First-principles data

revPBE gives tetragonal Ba5Ge3H (space group I4/mcm, no. 140) (remark: doubtful) a mean density of states in a window of roughly ±0.4 eV centred on EF of 0.477 states/eV per atom.